Calculated properties

* (001) face of monoclinic HfO2, reconstructed while bare and then modified by replacing O with 2 Cl at 2.8 per nm², recoil ejection of HfCl from the surface, E_kick = 25.31 eV away from the surface along its normal, on HfCl as a whole incl. bridging ligands, single run, 5 Hf-O, 1 Hf-Cl and 1 Cl-Hf anchoring bonds, Hf 3.62 Å below the topmost atom, 1.06 nm² cell, 0 K: r2SCAN molecular dynamics rise in potential energy 244.41 fs into the simulation 16.33 eV
* Re (space group P63/mmc, #194), isolated 4.02 nm thick (0001) slab, 18 atomic layers thick, [11-20] transport direction, T = 300 K: r2SCAN meta-GGA (remark: not checked against measurements; a lower magnetic state may have been missed) ballistic conductance per unit width 52.7 G₀/nm, specific ballistic conductance G_b/A 1.02 ×10¹⁵ S/m², per-area ballistic conductance ratio (G/A)/(G/A)_bulk 0.916, conductivity ratio σ/σ_bulk assuming equal, constant relaxation times 0.893
* InGaZnO4 (space group P2/m, #10), N-N pair (N_{O}–N_{O}), Ga and Zn ordered in rows, charge +2, spin 1, on the O site with 2 Ga and 2 Zn at a mean 1.99 Å and the O site with 3 In and 1 Zn at a mean 2.12 Å, about C1 symmetry, nucleus: O with 2 Ga at 1.90 to 1.96 Å and 2 Zn at 2.02 to 2.10 Å, 3.64 Å from the atom with the most spin: r2SCAN on HSE06 geometries (remark: the ground state is unsure; in a test radical the isotropic part was over 25% off the all-electron value) ¹⁷O A_iso -7.30 MHz, ¹⁷O dipolar hyperfine coupling T (A∥ = a_iso + 2T) -1.60 MHz
* a-GeSe, reaction Ge-Ge + H2S → Ge-SH + H-Ge of one molecule with one Ge-Ge bond, at one 2.5 Å bond picked for a low product and as typical, with the attacked Ge bonded to 3 Se and 1 Ge, and the leaving Ge to 4 Ge at angles of 82°, 107° and 112° to the bond: r2SCAN+rVV10 (remark: this method missed its lab check on reaction energies; a learned potential made the glass) reaction energy ΔE referenced to the isolated molecule and the bare glass, negative if favorable 0.40 eV
* reaction Rh(MeCp)(chd)(g) + 63/2 H2O2(g) → Rh(s) + 12 CO2(g) + 39 H2O(g), chd: 1,3-cyclohexadiene: rev-vdW-DF2 (remark: this method missed its lab check, putting depositions too far uphill) reaction energy from total electronic energies -97.65 eV, reaction free energy at 200 °C with each gas at 1 bar -110.26 eV, reaction free energy at 300 °C with each gas at 1 bar -112.76 eV, reaction free energy at 400 °C with each gas at 1 bar -115.18 eV
* 4H-SiC, Be-Mg pair (Be_{Si}–Mg_{Si}), Si_k–Si_k site pair, M(q = -2) = 0 μ_B, M(q = -3) = 1 μ_B, with the q = -3 state metastable: DD-r2SCAN (remark: the spin is unsure; the pair isn't bound at some charges; from an extrapolated curve; such barriers missed their lab check, and real ones can be far lower) classical barrier to hole trapping by the defect in charge state -3, from configuration-coordinate curves 1.87 eV
* acetic acid adsorbed on hydroxylated monoclinic ZrO2(001), with 7.5 bridging OH per nm², coverage 0.93 per nm², intact: r2SCAN+rVV10 (remark: at best metastable, as a reacted form is lower in r2SCAN+rVV10) E_def,surf 0.35 eV, deformation energy of the adsorbate 0.21 eV, interaction energy between the distorted adsorbate and distorted surface -1.91 eV, nonlocal dispersion contribution to the adsorption energy -0.26 eV
* a single Mn adatom on Al(100): transition-state theory on PBEsol with r2SCAN+rVV10's prefactor (remark: the same calculation in r2SCAN+rVV10 missed its lab check on barriers; the prefactor is assumed, and may be tenfold off; only a scale, as the barrier is under 3 kT) surface exchange rate per path for the adatom at 250 °C 6.7e+11 s⁻¹, surface exchange rate per path for the adatom at 400 °C 1.1e+12 s⁻¹
* layered hexagonal AlN alloyed with Mg and Si (16.7% and 16.7% of the cation sublattice, respectively), flat layers imposed, pinned to the wurtzite polymorph's (0001) surface mesh, biaxial in-plane strain of -1%, cation disorder from a single Al32Mg8Si8N48 SQS: r2SCAN+rVV10 average volume per cation 18.72 Å3, c/a ratio 1.472, average in-plane stress (positive = tensile, negative = compressive) -35.6 GPa
* α-Al2O3, Pt interstitial defect (Pt_{i}), total magnetic moment 1 μB for q = -1 and 0 μB for q = -2, metastable configuration at q = -2: DD-r2SCAN (remark: one charge is never the lowest (negative U)) (-/2-) charge transition level above the VBM 7.07 eV, (-/2-) charge transition level below the CBM 3.08 eV
* a shorted capacitor of polar (Pca21) ZrO2 (111) between Ru(0001) electrodes, 6 cation planes thick, hcp Ru strained to fit the film, abrupt single-domain model, polarization counted from cubic fluorite, with 1/2 O removed for each outermost cation at its top interface, polarized toward the top interface: r2SCAN+rVV10 (remark: not checked against measurements; includes any change in the interface's reconstruction) relative formation energy ΔE_f (stoichiometric interface as zero, O2 reservoir at 0 K, uncorrected) 3.81 eV per O removed
* CoSi2, (597) surface plane, fluorite-type, no reconstruction, stoichiometric stepped surface with (111) terraces ending in a full Si-Co-Si layer, edge termination ranked second in stability by PBEsol at the midpoint of the chemical potential range, minimum coordination number 5 (on Si): r2SCAN+rVV10 on rescaled PBEsol geometries (remark: not checked against measurements) work function φ 5.06 eV
* adjacent Nb_W–C_Se complex in free-standing monolayer 2H-WSe2: r2SCAN+rVV10 (remark: not checked against measurements) formation energy when neutral (from bcc Nb, graphite, bcc W and solid Se) 2.21 eV
* Mo3Al (space group Pm-3n, #223), isolated 0.61 nm thick (110) slab, 7-atomic-layer slab, both surfaces Mo-terminated, unrelaxed spacing of 0.87 Å to the subsurface Al layer, T = 300 K, transport along [1-10]: PBEsol + non-self-consistent spin-orbit coupling on rescaled r2SCAN geometries (remark: not checked against measurements; functionals differ widely on its moments) ballistic conductance per unit width 4.16 G₀/nm, specific ballistic conductance G_b/A 0.529 ×10¹⁵ S/m², per-area ballistic conductance ratio (G/A)/(G/A)_bulk 1.10, conductivity ratio σ/σ_bulk assuming equal, constant relaxation times 0.370
* α-quartz SiO2 (space group P3221), B on Si's site next to interstitial Li, charge -1, spin 1/2, about C1 symmetry, nucleus: O with 2 Si at 1.60 to 1.75 Å and 1 Li at 2.09 Å, 1.75 Å from the atom with the most spin: HSE06 hybrid DFT (remark: this charge is never the stable one) ¹⁷O A_iso -203 MHz, ¹⁷O dipolar hyperfine coupling T (A∥ = a_iso + 2T) -14.4 MHz, ¹⁷O NQCC -4.70 MHz, quadrupolar asymmetry parameter η_Q 0.19, N↑ − N↓ in the atom's Voronoi cell 0.113 electrons, s-orbital spin population in the atom's PAW sphere 0.021 electrons
* amorphous 4:2:3 indium-gallium-zinc oxide, In atom (neighbours O at 2.09, 2.19, 2.20 and 2.30 Å; H at 1.76 Å; nearest metal Ga at 3.18 Å; 1.76 Å from the defect) at an O vacancy holding one H (charge -1; as H on metal; the missing O was bonded to 1 In, 1 Ga and 2 Zn; nearest metals Ga at 1.7 Å, Zn at 1.9 Å, Zn at 1.9 Å, In at 2.6 Å and Ga at 3.2 Å): LAK on r2SCAN geometries (remark: such values missed their lab check, which had only other elements; a learned potential made the glass; metals trap two of the electrons, and in HSE06 such forms are almost never as stable as charge +1) ¹¹⁵In C_Q -315 MHz, η_Q 0.26
* orthorhombic (Pca2_1) ZrO2(001) ferroelectric capacitor with N-terminated WN(0001) electrodes at zero bias, 8-cation-layer monodomain film, abrupt interfaces, NiAs-type WN electrodes strained to match, cubic fluorite as the polarization reference: LDA on r2SCAN+rVV10 geometries (remark: not checked against measurements; the electrode is strained by up to 6.8%; an electrode reconstructed) out-of-plane electric field in the film (negative when opposite to the polarization) 11.2 MV/cm
* amorphous Hf2Si2O5N2 with one added Mo atom, q = +1 e, Fermi level in mid-gap, arithmetic mean over the global-minimum sites of the cells: PBEsol on r2SCAN geometries (remark: not checked against measurements; a learned potential made the glass; this method may prefer other sites) dissolution energy relative to bulk Mo 2.95 eV, E_sol vs. isolated Mo atom -4.17 eV
* NbSi2 (space group P6222, #180), vacancy-assisted Ir migration, Nb-substitutional, in a pair with V_Nb, rich limits at Δμ_i = 0 or zero vacancy formation energy, whichever is reached first, without other compounds: r2SCAN meta-GGA (remark: this method missed its lab check; an upper bound; diffusion in real samples may be far faster) E_a for diffusion, equilibrium c_v, Nb-rich 8.53 eV, E_a for diffusion, equilibrium c_v, Si-rich 6.92 eV
* amorphous ternary oxide containing indium and gallium in a mole ratio of 1 to 5, O vacancy (charge +1; the missing O was bonded to 1 In and 2 Ga; nearest metals In at 2.1 Å, Ga at 2.2 Å, Ga at 2.4 Å, Ga at 2.8 Å and Ga at 2.8 Å): r2SCAN meta-GGA (remark: not checked against measurements; a learned potential made the glass; this form is never the stable one in HSE06) standard deviation of the full EPR spectrum due to In, Ga and H hyperfine splittings 690.6 mT, RMS field spread σ_B of the whole In, Ga and H EPR hyperfine pattern about its center of gravity (largest single-nucleus contribution excluded) 8.0 mT, spin participation ratio (as a fraction of a cell of about 180 atoms) 0.023
* AlN(10-10) surface terminated by one NH2 per top-layer Al and one H per top-layer N, reaction N-H* + SiCl4 → N-SiCl3* + HCl (first ligand exchange), 0.93 nm² surface cell: RPBE//r2SCAN+rVV10 (remark: r2SCAN+rVV10 missed its lab check on barriers; the saddle may be that of another motion) activation energy from the adsorbed state 0.44 eV, apparent activation energy (TS relative to the separated reactants) 1.03 eV, backward barrier from an intermediate 0.49 eV, max(E_j − E_i) over all states i and later states j of the reaction path, including the desorbed state 1.03 eV
* the gas-phase protolysis SiF(CH3)2(N(CH3)2) + HF → SiF2(CH3)(N(CH3)2) + CH4: r2SCAN-D4//ωB97X-D3(BJ) (remark: the same calculation in ωB97M-V missed its lab check on activation energies) enthalpy of the singlet transition state relative to the separated reactants at 298 K 97.6 kJ/mol
* Ti (space group P63/mmc, #194), Hf at a substitutional site (Hf_{Ti}): r2SCAN meta-GGA magnetic moment on the Hf atom 0 μ_B, shortest Hf-Ti interatomic distance 2.92 angstrom
* Zn4SeS3 (space group P-43m, #215), Zr substituting for Zn (Zr_{Zn}), ordered compound, μ_i set to the pure elements: rev-vdW-DF2 with HSE06 band edges (remark: not checked against measurements) formation energy with the Fermi level at midgap 0.12 eV, favoured charge state with the Fermi energy at the middle of the band gap 2 e
* Pca2_1 Hf0.5Zr0.5O2(001) ferroelectric capacitor with ZrN(110) top and bottom electrodes in short circuit, 8 cation planes thick, ordered alloy, rock-salt ZrN strained to fit the film, abrupt single-domain model, polarization counted from cubic fluorite, at the interface that the polarization points away from: r2SCAN+rVV10 (remark: not checked against measurements; the electrode is strained by up to 6.4%; an electrode reconstructed; the film reconstructed here) area-normalised count of contacts from film hafnium to electrode nitrogen 1.3 per nm², minimum d(Hf–N) across the interface (film Hf, electrode N) 2.11 angstrom, average Hf–N contact length (Hf in the film, N in the electrode) 2.11 angstrom, Zr(film)–Zr(electrode) contacts per unit interface area 11.4 per nm², length of the closest film–electrode Zr···Zr contact 3.13 angstrom, avg. film-to-electrode Zr–Zr contact length 3.57 angstrom
* amorphous Ga2O3, Ga atom (bonded to 4 O at 1.85 to 1.92 Å), quenched sample no. 6, free of defects: LAK on r2SCAN geometries (remark: such values missed their lab check; a learned potential made the glass) ⁷¹Ga C_Q 7.6 MHz
* AlAs (space group F-43m, #216), Al primary knock-on atom (PKA), PKA bonded to 4 As, 144-atom supercell, T = 0 K, recoil about 3° off [111] and 3° from the direction to a bonded neighbor, impact parameter 0.1 Å with the As atom 2.5 Å ahead, single trajectory at a PKA energy of 24.8 eV: r2SCAN molecular dynamics distance of the primary knock-on atom (PKA) from its initial position at 3.4 fs 0.45 angstrom, distance of the primary knock-on atom (PKA) from its initial position at 5.17 fs 0.67 angstrom, distance of the primary knock-on atom (PKA) from its initial position at 7.12 fs 0.89 angstrom, distance of the primary knock-on atom (PKA) from its initial position at 11.09 fs 1.14 angstrom, distance of the primary knock-on atom (PKA) from its initial position at 15.98 fs 1.01 angstrom, distance of the primary knock-on atom (PKA) from its initial position at 24.24 fs 0.52 angstrom
* beta-Si3N4 (0001) (clean surface), N atom (bonded to C and W) of intact adsorbed W(NtBu)2(NMe2)2, adsorbate coverage of 0.67 per nm²: HSE06 ΔSCF on r2SCAN+rVV10 geometries (remark: not checked against measurements; the surface is metastable, as it has a lower form; partly dissociated, with a bond stretched by over 18%; less sure, as electrons probably drifted into a level that the hole pulls down) core-level N 1s binding-energy shift (relative to N bonded to C and W in gaseous W(NtBu)2(NMe2)2) 1.29 eV
* Nb on Ta's site in amorphous Cu50Ta50, mean over sites: PBEsol on r2SCAN geometries (remark: the same calculation in r2SCAN missed its lab check; a learned potential made the glass; only 2 sites gave a value; sites were chosen for an easy hop of the host's atom) E_a(vacancy hop) − E_a(Ta self-hop), from barrier difference minus vacancy binding -0.07 eV
* W (space group Im-3m, #229), Pt randomly substituted for W, c = 12.0/100 per lattice site: DFT (PBEsol) typical Pt–Pt NN distance 3.10 angstrom, typical d_NN(Pt→W) 2.69 angstrom, typical W–W NN distance 2.67 angstrom
* one Cs atom on suspended single-layer 1H-MoTe2 with one O substituting for Te on the upper side, adsorbed state for incidence from below: r2SCAN+rVV10 (remark: this method missed its lab check) height above the mid-plane of the sheet -4.87 angstrom
* TiO2:Zn,Ta (rutile, 2 Zn_Ti + 4 Ta_Ti in 12 f.u.), lowest arrangement found, stress-free, space group Cmmm, the ideal rutile cell's axes a ≤ b: DFT (PBEsol) (remark: not checked against measurements) cell length a 4.659 angstrom, b lattice parameter 4.659 angstrom, lattice parameter c 3.008 angstrom, volume per f.u. 32.65 Å3, max. cell-angle deviation from 90° 0.4 deg